oxygen interstitial close to the amorphous HfO2/amorphous InGaZn4O7 interface, 3.3 Å into the amorphous InGaZn4O7 from interface 1, bonded to 1 O + 2 Zn at charge 0, bonded to 1 Hf + 3 Zn at charge -2
functional: TASK
remark: one site in one model; a metastable level in HSE06; the glass itself may hold the carrier; includes a wider rearrangement of the stack; the defect moves or rebonds away from this site; not converged with the cell's size; its depth differs with its charge; the same calculation in HSE06 missed its lab check
transition level above valence band of amorphous InGaZn4O7 (-1/-2): 0.36 eV

oxygen vacancy with 2 incorporated hydrogen atoms near the interface of amorphous Al2O3 on amorphous InGaZn4O7, depth in a-InGaZn4O7 = 1.0 Å, relative to interface 1
functional: HISS
remark: one site in one model; the glass itself may hold the carrier; the passivant doesn't stay bonded at the defect; the same calculation in HSE06 missed its lab check
transition level above valence band of amorphous InGaZn4O7 (+4/+2): 2.78 eV